We ran PBEsol on Sn5CdTeS5 (Cm, monoclinic) and found that its calculated band gap is 0.20 eV. When Tl2CaBr4 (C2/m, monoclinic) is calculated with HSE06, the calculated band gap is 4.17 eV. When dicalcium plumbide(100) surface (Pnma, orthorhombic) (film thickness 18.4 Å) is calculated with HSEsol, the calculated band gap is 0.37 eV. Measurements on bulk Ca2Pb (PbCl2 type, Pnma) find a band gap of 0.46 eV. When the (111) surface of Ta2Co6B (Fm-3m) (12.7 Å film) is calculated with PBEsol+DMFT, the calculated band gap is 0.00 eV. We ran PBEsol on the (100) surface of Pd7Au5 (C2/m) (6.4 Å film) and found that its calculated band gap is 0.00 eV. We ran HSE06 on InPdBa(001) surface (C2/m, monoclinic) (film thickness 5.7 Å) and found that its calculated band gap is 0.00 eV. We ran PBEsol on ZnMgSr2(11-20) surface (R3m, rhombohedral) (film thickness 9.5 Å) and found that its calculated band gap is 0.00 eV. When HfZr3NbN5 (I4mm) is calculated with r2SCAN, the calculated band gap is 0.00 eV. We ran r2SCAN+D3(BJ)-ATM on the (0001) surface of Pt2Cu (P63/mmc) (6.6 Å film) and found that its calculated band gap is 0.00 eV. We ran HISS on a 2D sheet of ReMo2SSe5 (Cm, monoclinic) (2 monolayers) and found that its calculated band gap is 0.00 eV. When the (11-20) surface of Ba3As (R-3m) (4.6 Å film) is calculated with HSE06, the calculated band gap is 0.00 eV. We ran BEEF-vdW on Bi2C3N6 (R-3c, rhombohedral) and found that its calculated band gap is 2.23 eV.